With DFT (r2SCAN), we obtain for Sc2ZrGa (P4/mmm) a λ at the reflectance dip of 420 nm and a reflectivity at the bottom of the spectral dip of 47 %.
With r2SCAN + SOC, we obtain for C12H30N2O14 (P-1) a valence-band spin splitting Δv of 0.00 meV, a valence-band spin-splitting constant of 0.00 eV Å, a spin splitting ΔCB of 0.00 meV and a spin-splitting coefficient α for conduction electrons of 0.00 eV Å.
Calculations on C10H9NO3S (P-1) with r2SCAN+rVV10 yield a N 2p electron count per atom (filled states) of 3.6, a DOS-weighted average of E − E_VBM over occupied N 2p states of -4.78 eV, a S 3p electron count per atom (filled states) of 1.7 and a DOS-weighted average of E − E_VBM over occupied S 3p states of -7.11 eV.
Calculations on CsReO2Cl4 (P21/c) with DFT (r2SCAN) yield an avg. Bader vol. (Cs) of 38.0 Å³, an avg. Bader vol. (Re) of 10.6 Å³, an avg. Bader vol. (O) of 18.1 Å³ and an avg. Bader vol. (Cl) of 30.7 Å³.
With r2SCAN+U, we obtain for Cs2CaPuBr6 (Fm-3m) a spin splitting between the valence band edges of 4.15 eV and an energy of the other spin channel's band edge above the conduction band minimum of 0.12 eV.
Calculations on Rh2Pt (P-3m1) with DFT (r2SCAN) yield a real part of the dielectric function at 633 nm of -32 and an imaginary relative permittivity (2nk) at 633 nm of 30.
With DFT (r2SCAN), we obtain for Sr2MgRh4Bi3 (P-4m2) a second-order elastic constant C11 of 110 GPa, a second-order elastic constant C12 of 61.4 GPa, a second-order elastic constant C13 of 81.8 GPa, a second-order elastic constant C33 of 125 GPa, a second-order elastic constant C44 of 30.1 GPa and a second-order elastic constant C66 of 27.0 GPa.
Calculations on HfTi3C2 (P-3m1) with DFT (r2SCAN) yield a real part of the dielectric function at 633 nm of 2.2 and an imaginary relative permittivity (2nk) at 633 nm of 11.
Calculations on arsenic oxychloride (C2) with r2SCAN+rVV10 shifted to the HSE06 gap yield a n(0) of 1.90, a high-frequency dielectric constant ε∞ of 3.62, an index of refraction at 589 nm of 1.95, a zero-frequency electronic birefringence Δn(0) of 0.267, an optical birefringence at 589 nm of 0.307 and an Abbe number Vd of 26.
Calculations on AgGaP2S6 (C2) with r2SCAN+rVV10 yield a hull distance of 18 meV/atom, a cohesive energy of 3.57 eV atom⁻¹ and a theoretical density of 3.49 g/cm3.
Calculations on Ba4P2S (Fd-3m) with r2SCAN+rVV10 yield a second-order elastic constant C11 of 33.0 GPa, a second-order elastic constant C12 of 29.0 GPa and a second-order elastic constant C44 of 9.9 GPa.
Calculations on C12H34Gd2N2O26P4 (P-1) with hybrid DFT (HSE06) yield a calculated energy band gap of 5.56 eV.